First-principles data

compound & space group & system & theory & remark & result \\
\hline
β-Ga$_2$O$_3$ & C2/m & $\mathrm{Mo_{Ga}}$ center, charge 0, spin 3/2, on the Ga site with 6 O at a mean 2.00 Å, about Cs symmetry, nucleus: Ga with 4 O at 1.82 to 1.86 Å, 3.37 Å from the atom with the most spin, mean of 2 alike & HSE06 & - & ⁶⁹Ga quadrupole coupling constant 14.4 MHz; EFG asymmetry (V$_{xx}$ − V$_{yy}$)/V$_{zz}$ 0.82; site spin magnetisation (Voronoi-cell integration) 0.005 electrons; s-projected spin magnetization within the atom's PAW sphere 0.003 electrons; p-projected spin magnetization within the atom's PAW sphere 0.003 electrons; atomic d spin population ρ$_d$ (PAW sphere) 0.001 electrons \\
CF$_2$ adsorbed on GaAs(110) with one OH on each top Ga and one H on each top As & - & coverage 0.74 per nm², intact & r2SCAN+rVV10 & the surface is metastable, as it has a lower form; at best metastable, as a reacted form is lower in r2SCAN+rVV10; a bond of the surface opens & adsorbate net charge from Bader analysis -0.71 e; vacuum level shift upon adsorption 0.26 eV \\
amorphous ZrO2 on amorphous Al2O3 & - & Zr atom (bonded to 6 O at 2.04 to 2.31 Å; 3.6 Å from the defect's centre; 3.6 Å into the amorphous ZrO2 from the interface) at an O vacancy (charge +2; 4.2 Å into the amorphous ZrO2 from the interface) in a stack & HSE06 ΔSCF & atoms' shifts narrowly missed their lab check; one small model of the interface; includes a wider rearrangement of the stack; atoms move off their sites & Zr 3d binding energy shift relative to the average inside the defect-free amorphous ZrO$_2$ 0.39 eV \\
reaction RuCp2* → Ru(Cp)* + (Cp)* on Ru(10-15) precovered with 11.8 H per nm² & - & 1.69 nm² cell & r2SCAN+rVV10//rev-vdW-DF2 & the same calculation in rev-vdW-DF2 missed its lab check on clean surfaces' barriers & apparent activation energy relative to the gas-phase reactant -2.43 eV \\
gas-phase dissociation Ti(OMe)3(OSiMe3)⁺ → Ti(OMe)2(OSiMe3)⁺ + OCH3 & - & - & ωB97M-V//ωB97X-D3(BJ) & not checked against measurements & E$_{diss}$ at 0 K 1.88 eV \\
Si(111) with a full monolayer of CH$_3$ in on-top sites & - & F atom (bonded to Si of the surface) of reacted ClF3 (split into ClF (with no bond to the surface), CH3F (with CH3 from the slab, with no bond to the surface) and F (on Si)), coverage 0.87 per nm² & r2SCAN ΔSCF on r2SCAN+rVV10 geometries & not checked against measurements; other products may be lower & F 1s core-level shift vs. the mean of the 3 F atoms bonded to Cl in gas-phase ClF$_3$ -3.59 eV; initial-state contribution to the F 1s core-level shift relative to F bonded to Cl in gaseous ClF$_3$, a mean over 3 such atoms -1.98 eV; final-state relaxation contribution to the F 1s core-level binding-energy shift vs. gaseous ClF$_3$ (F bonded to Cl, mean over 3 such atoms) -1.61 eV \\
C & Fd-3m & Al on C's site next to a vacancy of C, charge -2, spin 1/2, about C2h symmetry, nucleus: C with 3 C at 1.50 to 1.52 Å and 1 Al at 2.02 Å, with the most spin, mean of 4 alike & HSE06 & - & A$_{iso}$(¹³C) 80.2 MHz; dipolar ¹³C hyperfine coupling constant T (A∥ = a$_{iso}$ + 2T) 21.0 MHz; site spin magnetisation (Voronoi-cell integration) 0.183 electrons; s-projected spin magnetization within the atom's PAW sphere 0.014 electrons; p-projected spin magnetization within the atom's PAW sphere 0.115 electrons \\
Ni3Si & Pm-3m & Os migration by the vacancy mechanism, on Ni's site, paired with a vacancy of Ni, rich limits set by the pure elements or spontaneous vacancies, ignoring other compounds & optB86b-vdW on r2SCAN geometries & the same calculation in r2SCAN missed its lab check; diffusion in real samples may be far faster & diffusion activation energy at the equilibrium vacancy concentration under Ni-rich conditions 2.62 eV; diffusion activation energy at the equilibrium vacancy concentration under Si-rich conditions 2.02 eV \\
reduced-density amorphous InGaZnO$_4$ (ρ = 4.75 g cm⁻³) & - & O atom (bonded to 2 In and 2 Zn; 3.70 Å from the defect) at interstitial H (charge +1; as a hydroxyl; nearest metals Ga at 2.4 Å, Zn at 2.6 Å, In at 2.7 Å, Ga at 3.2 Å and Zn at 3.3 Å) & LAK on r2SCAN geometries & such values missed their lab check; a learned potential made the glass; includes a lasting rearrangement of the glass & C_Q (e²qQ/h) of ¹⁷O 2.03 MHz \\
hydroxylated monoclinic ZrO$_2$($\bar{1}$11) surface (4.5 bridging OH/nm²) & - & C atom (bonded to 3 H and N; C-N 1.45 Å; one of 9 alike) of intact adsorbed Ta(NMe2)5, coverage 0.75 per nm² & HSE06 ΔSCF on r2SCAN+rVV10 geometries & its lab check passed, but had no case like this; at best metastable, as a reacted form is lower; a bond of the surface opens & C 1s BE (vs. E$_{vac}$ of the adsorbate-free surface, one-point calibration to experiment) 289.57 eV \\
HCOOH* → COOH* + H* on Rh(111) precovered with 9.9 F/nm² & - & 1.01 nm² cell & RPBE//rev-vdW-DF2 & not checked against measurements & energy change of the surface reaction, each species adsorbed on its own 0.52 eV \\
hydroxylated tetragonal SrTiO$_3$(001) (SrO termination, reconstructed) with Sr-Sr bridging OH and lattice OH, after adsorbing 5.0 HCl per nm² & - & 1.21 nm² cell & r2SCAN+rVV10 & a rebuilt layer, which a real surface needn't reach & average Bader atomic charge before the modification, for lifted surface Sr bonded to 3 of the added Cl 1.63 e; average Bader atomic charge after the modification, for lifted surface Sr bonded to 3 of the added Cl 1.65 e; average pre-modification Sr–O bond distance over the unbroken backbonds of lifted surface Sr coordinated to 3 added Cl 2.532 Å; ⟨d(Sr–O)⟩ after modification (unbroken back bonds, lifted surface Sr bound to 3 added Cl) 2.562 Å \\
non-crystalline Y$_2$Si$_2$O$_7$ & - & one He atom, at one cell's bottleneck, in a ring of 3 Y, 1 Si and 4 O atoms, centred 1.77 Å from the nearest atom of the undisturbed glass, closest contact He to O 2.12 Å, at the transition state & r2SCAN+rVV10 & a learned potential made the glass; bonds of the glass change & He Bader charge -0.03 e; maximum atomic displacement of the glass 0.40 Å; glass deformation energy E$_{def}$ 0.34 eV \\
SiH$_2$I$_2$* dissociating to SiHI$_2$* + H* on Ni/Si-terminated NiSi(111) at 1.3 iPr-amd/nm² & - & 1.54 nm² cell, iPr-amd: N,N'-diisopropylacetamidinate & harmonic transition-state theory on optB88-vdW//rev-vdW-DF2 & the same calculation in rev-vdW-DF2 missed its lab check on clean surfaces' barriers; an adsorbed state may be short-lived & log10 of the forward rate constant in s⁻¹ at 200 °C 10.0; log10 of the forward rate constant in s⁻¹ at 300 °C 10.4; log10 of the forward rate constant in s⁻¹ at 400 °C 10.6 \\
monoclinic HfO$_2$ & P2$_1$/c & $\mathrm{Sc_{Hf}}$-$\mathrm{Cu_{i}}$ pair, net spin 0 μB at charge 0 and 1 μB at charge -1, in a metastable form at charge 0 & DD-r2SCAN & one charge is never the lowest (negative U); from an extrapolated curve; such barriers missed their lab check, and real ones can be far lower & classical electron capture barrier at charge 0 from the configuration coordinate diagram 0.01 eV; electron capture barrier from Marcus theory (initial charge state 0) 0.02 eV \\
AlH2(CH3) adsorbed on Al/Ru-terminated RuAl(110) & - & - & r2SCAN+rVV10//rev-vdW-DF2 & the same calculation in rev-vdW-DF2 missed its lab check on binding energies; a bond is so stretched that an adsorbate may be little more than its pieces; the slab's lower magnetic state isn't used & ΔG of adsorption at 200 °C and a pressure of 10 Pa, harmonic adsorbate model -3.21 eV; ΔG of adsorption at 300 °C and a pressure of 10 Pa, harmonic adsorbate model -2.96 eV; ΔG of adsorption at 400 °C and a pressure of 10 Pa, harmonic adsorbate model -2.73 eV \\